Computed values

lithium indium gallium oxide Li2InGaO4 (No. 10) by DFT (PBE) (remark: doubtful) => harmonic average of the effective mass of holes over crystal directions 1.305 m₀